Simulation summary

[HISS] α-quartz SiO2 (space group P3221), Mg on Si's site next to P on Si's site, net spin 0 μB at charge +1 and 1 μB at charge 0, in a metastable form at charge 0 (remark: it has rearranged away from the named sites; a lower electronic state was found; one vibration describes it poorly; such values missed their lab check): Huang–Rhys factor on the q = +1 potential energy surface, starting from the q = 0 structure = 57, effective vibrational quantum ħΩ at charge +1 along the generalized coordinate Q between charge states +1 and 0 = 57 meV, Huang–Rhys factor on the q = 0 potential energy surface, starting from the q = +1 structure = 240, effective vibrational quantum ħΩ at charge 0 along the generalized coordinate Q between charge states +1 and 0 = 24 meV